Computed values

According to r2SCAN, rhombohedral Ca3Ni6Cu2Al (space group R-3m, No. 166) has a minimum nickel–copper bond distance d_min of 2.45 angstrom, a minimum nickel–aluminum bond distance d_min of 2.49 angstrom, a minimum calcium–nickel bond distance d_min of 2.87 angstrom and a minimum calcium–copper bond distance d_min of 2.95 angstrom.
According to r2SCAN+rVV10, tetragonal CaAl2Se4 (space group P4/nbm, No. 125) has a minimum aluminum–selenium bond distance d_min of 2.39 angstrom and a minimum calcium–selenium bond distance d_min of 3.17 angstrom.
According to r2SCAN, trigonal YZnAlGe2 (space group P3m1, No. 156) has a minimum zinc–germanium bond distance d_min of 2.50 angstrom, a minimum aluminum–germanium bond distance d_min of 2.54 angstrom and a minimum yttrium–germanium bond distance d_min of 2.93 angstrom.
At the r2SCAN+U level, monoclinic Cu2Co3Mn3O16 (space group Cm, No. 8) shows a minimum cobalt–oxygen bond distance d_min of 1.80 angstrom, a minimum manganese–oxygen bond distance d_min of 1.86 angstrom and a minimum copper–oxygen bond distance d_min of 1.87 angstrom.
According to r2SCAN, Nb4GeC2As (space group P-6m2) has a minimum niobium–carbon bond distance d_min of 2.22 angstrom, a minimum niobium–arsenic bond distance d_min of 2.66 angstrom and a minimum niobium–germanium bond distance d_min of 2.71 angstrom.
At the r2SCAN+rVV10 level, orthorhombic KPtPaTe3 (space group Cmcm, No. 63) shows a minimum platinum–tellurium bond distance d_min of 2.68 angstrom, a minimum protactinium–tellurium bond distance d_min of 2.99 angstrom and a minimum potassium–tellurium bond distance d_min of 3.47 angstrom.
At the r2SCAN+rVV10 level, orthorhombic RuICl2 (space group Cmcm, No. 63) shows a minimum ruthenium–chlorine bond distance d_min of 2.36 angstrom and a minimum ruthenium–iodine bond distance d_min of 2.67 angstrom.
At the r2SCAN level, rhombohedral RaAg6F12 (space group R-3m, No. 166) shows a minimum silver–fluorine bond distance d_min of 2.15 angstrom and a minimum radium–fluorine bond distance d_min of 2.82 angstrom.
According to r2SCAN, cubic KRaEuWO6 (space group F-43m, No. 216) has a minimum tungsten–oxygen bond distance d_min of 1.93 angstrom, a minimum europium–oxygen bond distance d_min of 2.30 angstrom, a minimum potassium–oxygen bond distance d_min of 3.00 angstrom and a minimum radium–oxygen bond distance d_min of 3.00 angstrom.
At the r2SCAN+rVV10 level, orthorhombic CuC2O4·3H2O (space group Pcca, No. 54) shows a minimum hydrogen–oxygen bond distance d_min of 0.97 angstrom, a minimum carbon–oxygen bond distance d_min of 1.25 angstrom and a minimum copper–oxygen bond distance d_min of 1.94 angstrom.
At the r2SCAN+rVV10 level, KSr2PuBr8 (space group P2/m) shows a minimum plutonium–bromine bond distance d_min of 2.86 angstrom, a minimum strontium–bromine bond distance d_min of 2.98 angstrom and a minimum potassium–bromine bond distance d_min of 3.11 angstrom.
At the r2SCAN+rVV10 level, orthorhombic Sr3InAs3 (space group Pnma, No. 62) shows a minimum indium–arsenic bond distance d_min of 2.69 angstrom and a minimum strontium–arsenic bond distance d_min of 3.08 angstrom.